When Ti2Ni3Si (P63/mmc) (compare: mixture) is calculated with PBEsol against the same mixture relaxed again, the energy in PBEsol above the mixture of its competing phases is 24 meV per atom.

When SrNi5P2 (Immm) (compare: mixture) is calculated with PBEsol against the same mixture relaxed again, the energy in PBEsol above the mixture of its competing phases is 8 meV per atom.